- MgTi3N4 (Pm-3m): r²SCAN transport spin polarization (negative if minority spins dominate) 0.00 %, minimum plasma frequency over all directions 5.58 eV, ħω_p (largest principal component) 5.58 eV, resistivity × mean free path (ρλ) 11.0 10⁻¹⁶ Ω m², ρλ figure of merit along the optimum axis 11.0 10⁻¹⁶ Ω m², highest ρλ among the transport axes 11.0 10⁻¹⁶ Ω m²